Calculated properties

Compound & Symmetry & Theory & Result \\
\hline
FrMnP & P4/nmm & r2SCAN+rVV10 & nearest-neighbour Mn–P distance 2.48 Å; nearest-neighbour Fr–P distance 3.53 Å \\
Ba$_{2}$Mg$_{4}$Sn$_{3}$Sb & P$\bar{4}$m2 & r2SCAN & nearest-neighbour Mg–Sn distance 2.80 Å; nearest-neighbour Mg–Sb distance 2.93 Å; nearest-neighbour Ba–Mg distance 3.78 Å \\
NbMo3Mn8 & P3m1 & r2SCAN & smallest manganese–manganese separation d$_{min}$ 2.38 Å; smallest molybdenum–molybdenum separation d$_{min}$ 2.76 Å; nearest-neighbour Nb–Mo distance 2.82 Å \\
Ba$_{3}$SnCl$_{8}$ & I4/mmm & r2SCAN+rVV10 & nearest-neighbour Sn–Cl distance 3.02 Å; nearest-neighbour Ba–Cl distance 3.14 Å \\
LaPd$_{6}$In & P4/mmm & r2SCAN & nearest-neighbour Pd–In distance 2.80 Å; smallest palladium–palladium separation d$_{min}$ 2.80 Å; nearest-neighbour La–Pd distance 2.93 Å \\
TiNi6Ga & P4/mmm & r2SCAN & nearest-neighbour Ni–Ga distance 2.50 Å; smallest nickel–nickel separation d$_{min}$ 2.50 Å; nearest-neighbour Ti–Ni distance 2.52 Å \\
NbZn & P4/mmm & r2SCAN & nearest-neighbour Nb–Zn distance 2.81 Å \\
DyPtGa & Pnma & r2SCAN & nearest-neighbour Pt–Ga distance 2.59 Å; nearest-neighbour Dy–Pt distance 2.90 Å \\
Nb$_{6}$CoAl & Pm$\bar{3}$ & r2SCAN & smallest niobium–niobium separation d$_{min}$ 2.50 Å; nearest-neighbour Nb–Co distance 2.85 Å; nearest-neighbour Nb–Al distance 2.88 Å \\
Y$_{3}$Pd$_{4}$As$_{4}$ & Immm & r2SCAN & nearest-neighbour Pd–As distance 2.51 Å; nearest-neighbour Y–As distance 2.98 Å \\
Rb3Pm2ScTe6 & C2/m & r2SCAN+rVV10 & nearest-neighbour Sc–Te distance 2.99 Å; nearest-neighbour Pm–Te distance 3.15 Å; nearest-neighbour Rb–Te distance 3.58 Å \\
(H$_{3}$O)$_{2}$LiTiF$_{6}$ & C2/m & r2SCAN+U+rVV10 & nearest-neighbour O–H distance 1.03 Å; nearest-neighbour H–F distance 1.42 Å; nearest-neighbour Ti–F distance 1.91 Å; nearest-neighbour Li–F distance 1.95 Å \\
Mn$_{6}$RuRh & P4/mmm & r2SCAN & smallest manganese–manganese separation d$_{min}$ 2.66 Å; nearest-neighbour Mn–Rh distance 2.66 Å; nearest-neighbour Mn–Ru distance 2.66 Å \\
InOF & Pbcm & r2SCAN & nearest-neighbour In–F distance 2.10 Å; nearest-neighbour In–O distance 2.16 Å \\
Ca$_{2}$NiCu & P2$_{1}$/m & r2SCAN & nearest-neighbour Ni–Cu distance 2.36 Å; nearest-neighbour Ca–Cu distance 2.94 Å \\
Ni$_{4}$CuZn$_{3}$ & R$\bar{3}$m & r2SCAN & nearest-neighbour Ni–Zn distance 2.43 Å; nearest-neighbour Ni–Cu distance 2.46 Å \\